Computed values

PtCu15Au4 (P4/mmm) was studied in r²SCAN, where its worst-axis resistivity scaling figure of merit ρ0 × λ equals 13.1 ×10⁻¹⁶ Ω m².

Ta8Nb2Al (P-1) was studied in r²SCAN, where its B0 equals 188 GPa.

Ta2Se2S (P2_1/m, monoclinic) was studied in r²SCAN, where its NN Ta–S separation equals 2.44 Å and its NN Ta–Se separation equals 2.51 Å.

Within r²SCAN+U, potassium nickel trichloride (KNiCl3) (P6_3cm, hexagonal) is found to have an elastic shear modulus of 9.1 GPa, an E of 23.9 GPa, a transverse contraction ratio of 0.31, a crystal density of 2.81 g/cc, a bulk modulus of elasticity of 20.8 GPa and a universal anisotropy index A^U of 1.3.

La3CuAl4 (Pmmn, orthorhombic) was studied in r²SCAN, where its color coordinate L* equals 81, its colour parameter a* equals -3, its yellowness (b*) equals 1 and its C*ab equals 3.

Within r²SCAN+rVV10, Fr2TlBiI6 (Fm-3m, cubic) is found to have a Pugh's ratio B/G of 2.25, a longitudinal sound velocity of 2.14 km s⁻¹, a transverse speed of sound of 1.13 km s⁻¹, a Debye velocity of 1.27 km s⁻¹, a Debye temp. of 103 K and a minimum lattice thermal conductivity κ_min of 0.18 W/m·K.

C14H18CoN12O8 (P-1, triclinic) was studied in r²SCAN+rVV10, where its E_VBM − E_VBM(opposite spin) equals 0.37 eV and its conduction band edge splitting ΔEc between spin channels equals 0.05 eV.

Within r²SCAN, Hf3NbAl2 (P-3m1, trigonal) is found to have a Nb-projected spin moment magnitude from a calculation with spin-orbit coupling of 0.33 μ_B.

Within r²SCAN, NaTl2Al3F12 (R-3m, rhombohedral) is found to have a conduction-band effective mass of 1.60 m₀.

NbCuAl (Amm2, orthorhombic) was studied in r²SCAN, where its formation energy equals -0.33 eV/atom.

SrScZn17 (R3m, rhombohedral) was studied in r²SCAN, where its elastic shear modulus equals 52.0 GPa, its E equals 130 GPa, its transverse contraction ratio equals 0.25, its crystal density equals 6.95 g/cc, its bulk modulus of elasticity equals 85.9 GPa and its universal anisotropy index A^U equals 0.06.

Y6Co2Sn (Immm, orthorhombic) was studied in r²SCAN, where its ħω_p equals 1.27 eV, its rms electron group velocity at EF equals 1.77 ×10⁵ m/s, its figure of merit ρ0λ equals 59.1 ×10⁻¹⁶ Ω m², its minimum unscreened plasma frequency equals 1.10 eV, its maximum Drude plasma frequency equals 1.49 eV and its ρλ product along the best axis equals 45.1 ×10⁻¹⁶ Ω m².

copper chromium disulfide (CuCrS2) (R3m, rhombohedral) was studied in r²SCAN, where its conduction-band effective mass equals 2.40 m₀.

CaPbIn2O6 (R3, rhombohedral) was studied in r²SCAN, where its energy offset between the first and second valence bands equals 0.00 eV.

Within r²SCAN+rVV10, Y5SiSe5 (C2/m, monoclinic) (remark: metallic, and in good metals electrons carry most of the heat) is found to have a Pugh's ratio B/G of 1.52, a longitudinal sound velocity of 5.00 km s⁻¹, a transverse speed of sound of 2.96 km s⁻¹, a Debye velocity of 3.28 km s⁻¹, a Debye temp. of 329 K and a minimum lattice thermal conductivity κ_min of 0.69 W/m·K.

Within r²SCAN+U, Tl2InPuCl6 (P21/c) is found to have a net spin moment of 0.50 μB/atom.

HoRhIn (P-62m, hexagonal) was studied in r²SCAN, where its reflectance at a wavelength of 450 nm equals 53 %, its reflectance at a wavelength of 550 nm equals 46 %, its reflectance at a wavelength of 633 nm equals 47 % and its reflectance at a wavelength of 650 nm equals 48 %.

Within r²SCAN+U, AgNiCl2F3 (C2/c, monoclinic) is found to have an electron effective mass me* at 6° to [10−1] of 2.6 m₀, an electron effective mass along [010] of 4.0 m₀ and an electron effective mass me* at 12° to [101] of 13 m₀.

Within r²SCAN, La6AuSi2 (Immm, orthorhombic) is found to have a ħω_p of 1.43 eV, an rms electron group velocity at EF of 1.59 ×10⁵ m/s, a figure of merit ρ0λ of 43.1 ×10⁻¹⁶ Ω m², a minimum unscreened plasma frequency of 1.16 eV, a maximum Drude plasma frequency of 1.69 eV and a ρλ product along the best axis of 32.1 ×10⁻¹⁶ Ω m².

Eu3Ga4Ge6 (C2/m, monoclinic) was studied in r²SCAN, where its color coordinate L* equals 77, its colour parameter a* equals 0.00, its yellowness (b*) equals -2 and its C*ab equals 2.

Within r²SCAN, K2SrPbF8 (P2/m, monoclinic) is found to have a 3p orbital population per K atom (occupied states) of 6.0, a centroid of the occupied K 3p PDOS (E_VBM = 0) of -9.57 eV, a 6s orbital population per Pb atom (occupied states) of 0.8, a centroid of the occupied Pb 6s PDOS (E_VBM = 0) of -6.83 eV, a 6p orbital population per Pb atom (occupied states) of 0.7 and a centroid of the occupied Pb 6p PDOS (E_VBM = 0) of -3.75 eV.

Within r²SCAN, Lu2Co2Al (Immm) is found to have an average QTAIM atomic volume of Lu of 15.4 Å^3, an average QTAIM atomic volume of Co of 21.1 Å^3 and an average QTAIM atomic volume of Al of 14.3 Å^3.

Within r²SCAN, La2PdGa3Ge4 (P-4m2, tetragonal) is found to have a width of the energy range where the principal components of Re ε differ in sign of 0.00 eV and a mean interband ε″ (800–2500 nm) of 40.

RuAl5 (I4/mcm, tetragonal) was studied in r²SCAN, where its volume equals 16.5 Å3/atom.

C10H12BrNO3 (P2_1, monoclinic) was studied in r²SCAN+rVV10, where its energy above hull (E_hull) equals 269 meV/atom, its E_coh per atom equals 4.69 eV/atom and its crystal density equals 1.77 g/cc.

Nb2CuGa (P4/mmm, tetragonal) was studied in r²SCAN, where its 4p orbital population per Ga atom (occupied states) equals 2.4 and its occupied Ga 4p band center relative to the Fermi level equals -3.11 eV.

BaSrCdBiAs (Cmc2_1, orthorhombic) was studied in r²SCAN shifted to the HSE06 gap + spin-orbit coupling, where its calculated absorption threshold measured from the band-gap energy equals 0.22 eV, its photon energy hν at the 10 per micron onset of direct absorption equals 1.78 eV, its direct absorption coefficient at 589 nm equals 18 per μm and its ideal solar cell efficiency η (thickness L = 0.5 μm, direct absorption) equals 8.1 %.

Within r²SCAN+rVV10, NH4PO2N2H4 (P2_1/c, monoclinic) is found to have a Pugh's ratio B/G of 3.05, a longitudinal sound velocity of 4.90 km s⁻¹, a transverse speed of sound of 2.34 km s⁻¹, a Debye velocity of 2.63 km s⁻¹, a Debye temp. of 386 K and a minimum lattice thermal conductivity κ_min of 1.3 W/m·K.

V2Fe2Co2GeSi (P-4m2, tetragonal) was studied in r²SCAN, where its mean net atomic charge of V from Bader analysis equals 1.04 e, its mean net atomic charge of Fe from Bader analysis equals -0.40 e, its mean net atomic charge of Co from Bader analysis equals -0.39 e, its mean net atomic charge of Ge from Bader analysis equals -0.35 e and its mean net atomic charge of Si from Bader analysis equals -0.16 e.

Within r²SCAN+U+rVV10, Tl3PbMn2Cl9 (P-3m1, trigonal) is found to have a maximum spin moment within an atomic sphere of 4.41 μ_B.

Within r²SCAN, Li2PbBeO4 (I-4, tetragonal) is found to have a conduction-band effective mass of 0.49 m₀.

C22H28CuN2O10 (P-1, triclinic) was studied in r²SCAN+rVV10, where its density-of-states mass of conduction electrons equals 9.2 m₀, its NC (300 K) equals 7e+20 cm^-3, its energy of the next same-spin conduction band above the lowest conduction band equals 0.61 eV, its separation between the spin-up and spin-down conduction band minima equals 0.63 eV, its DOS effective mass m*_DOS (holes) equals 13 m₀ and its effective DOS Nv (T = 300 K) equals 1.1e+21 cm^-3.